Computed values

Calculations on a Ru substitutional on C in zinc-blende SiC (zero net charge) with DFT (PBEsol) (remark: from a small supercell, whose images affect the defect strongly) yield a nearest-neighbor Ru–Si distance (4 Si atoms) of 2.17 Å and a stretching force constant between ruthenium and each of its 4 nearest silicon atoms of 19.1 eV/Å².